Simulation summary

At the r²SCAN+rVV10 level, phosphorus [#64] (A17 structure with a shortest and b longest, pulled along [001], remaining stresses zero) shows a distance between the P-P neighbours that the load stretches most (at 12.5% tensile strain) of 2.276 Å, a distance between the P-P neighbours that the load stretches most (at 15% tensile strain) of 2.284 Å, a distance between the P-P neighbours that the load stretches most (at 17.5% tensile strain) of 2.292 Å, a distance between the P-P neighbours that the load stretches most (at 20% tensile strain) of 2.303 Å, a distance between the P-P neighbours that the load stretches most (at 22.5% tensile strain) of 2.315 Å and a distance between the P-P neighbours that the load stretches most (at 25% tensile strain) of 2.329 Å.

At the DFT-r2SCAN level, Ni solute at a Σ17 [001](410) symmetric tilt GB in fcc Cu (substitutional at the most open Cu site, one solute per 0.79 nm²) (remark: this method missed its lab check) shows a segregation energy from a substitutional site in bulk Cu (negative if bound) of 0.25 eV.

According to r²SCAN ΔSCF, a Zn atom (with a share of the trapped electrons; neighbours O at 1.94, 2.05 and 2.08 Å; nearest metal Zn at 2.41 Å; 1.74 Å from the defect) at an O vacancy with one H 3.7 Å away (charge -1; as H on metal; the missing O was bonded to 1 In and 2 Zn; the metals nearest to the vacant site are Zn at 1.7 Å, In at 1.8 Å, Zn at 1.8 Å, Zn at 3.0 Å and In at 3.4 Å) in In-Zn-O in the amorphous phase (In:Zn at. ratio 2:1) (remark: not checked against measurements; a learned potential made the glass; it may ionize in a larger cell; metals trap two of the electrons, and in HSE06 such forms are almost never as stable as charge +1; without the cell's charged background, about 0.2 eV higher per unit of positive charge) has a core-level Zn 2p binding-energy shift (relative to its element's mean in the defect-free film) of -0.16 eV.

According to r²SCAN+rVV10, zb-GaN:Li,Nb with Li on 16.7% and Nb on 16.7% of cation sites (fully relaxed, single Ga$_{32}$Li$_8$Nb$_8$N$_{48}$ SQS) (remark: not checked against measurements) has a lattice constant a of 4.556 Å.

According to r²SCAN+rVV10, a surface Ga atom (bonded to 3 As, and to N of the adsorbate; 0.4 Å below the adsorbate-free surface's top heavy atom) beside intact adsorbed HNMe2 on bare GaAs(110) (coverage 0.74 per nm²) has a shortest bond length Ga-As of 2.45 Å, a longest bond length Ga-As of 2.46 Å and a bond length Ga-N (to the adsorbate) of 2.13 Å.

According to DD-r²SCAN + one-dimensional multiphonon theory with HSE06 coupling, $\mathrm{Mn_{B}}$ in cubic boron arsenide (M$_{tot}$ = 4 μ_B at q = 0, M$_{tot}$ = 5 μ_B at q = -1) (remark: from an extrapolated curve; other routes probably dominate; such values missed their lab check badly, and real capture can be far faster) has a direct multiphonon capture cross-section at 300 K (hole capture at charge -1) of 2.4e-20 cm².

At the PBEsol + defect scattering theory level, interstitial O next to a vacancy of Al in Al2La [Fd-3m] (remark: not checked against measurements) shows a residual resistivity in the dilute limit of 44.7 μΩ cm per at.%.

At the LDA on r²SCAN+rVV10 geometries level, the Mo(110)/w-Al$_{0.67}$Sc$_{0.33}$N(0001)/Mo(110) capacitor in short circuit (8 cation planes thick, ordered alloy with zigzag chains of the rarer cation, bcc Mo strained to fit the film, abrupt single-domain model, with Ru in place of the metal of the electrode's first plane at its top interface, polarized away from the top interface) (remark: not checked against measurements; an electrode reconstructed) shows an out-of-plane electric field in the film (negative if it opposes the polarization) of -1.2 MV/cm.